First-principles data

Crystal  Symmetry  Case  Method  Remark  Result
Mo2C  Pbcn, orthorhombic  added Nb atom, having replaced one Mo by kick-out, that Mo pushed off its site  DFT-r2SCAN  -  Bader charge on Nb 1.35 e; local magnetic moment on Nb 0 μB; V_rel 18.6 Å^3; shortest Nb-C interatomic distance 2.12 Å
amorphous HfO2 with 6.7 OH per nm²  -  Nb atom (bonded to 5 Cl, and to O of the surface) of intact adsorbed NbCl5, coverage 0.84 per nm²  r2SCAN on r2SCAN+rVV10 geometries  one small patch, and a learned potential made the glass; a bond of the surface opens; less sure, as electrons probably drifted into a level that the hole pulls down  Bader charge on Nb in the core-hole state, including the charge of the hole 2.25 e; ΔN_Bader of the adsorbate (core-hole state minus ground state, overestimates charge transfer) 0.34
2H-WS2  P63/mmc  Nb on W's site next to a vacancy of W, 2H polytype, at the measured lattice, charge -1, atom: Nb with 6 S at 2.40 to 2.47 Å and 1 W at 3.04 Å, part of the defect  DFT-r2SCAN  -  Nb Bader charge q (ground state) 1.69 e
Al2Pt  Fm-3m, cubic  Nb diffusion via vacancies, substituting for Al, as a complex with a vacant Al site  DFT-r2SCAN  -  Bader charge on Nb at the saddle point 1.23 e; magnetic moment of Nb at the transition state 0 μB; relaxation volume ΔV_rel at the transition state -1.0 Å^3; shortest Nb-Pt interatomic distance at the saddle point 2.53 Å; shortest Nb-Al interatomic distance at the saddle point 2.81 Å